Simulation summary

Formula	Space group	Functional	Remark	Formation energy [eV/atom]
Hg2Zn3Se2STe2	Cm	HSE	-	-0.55
orthorhombic ordered ZrTe0.5Se0.5	#38	GGA-PBEsol	-	-1.14
TmH3	P63/mmc	MS1	doubtful: it includes the strain energy of another functional's geometry	-0.63
orthorhombic Mo2WPt6Ni3	#65	rev-vdW-DF2	doubtful: it includes the strain energy of another functional's geometry	-0.23